Computed values

We ran WC on In substituting for Ti (site 2 of 2) in NbTi3O8 (space group Cmmm) (1 in 6) and found that its density of states within about 0.4 eV of the Fermi level is 0.397 states/eV per atom. We ran rev-vdW-DF2 on Mo$_{2}$TiWS$_{8}$ (space group P$\bar{6}$m2) and found that its density of states within about 0.4 eV of the Fermi level is 0.151 states/eV per atom.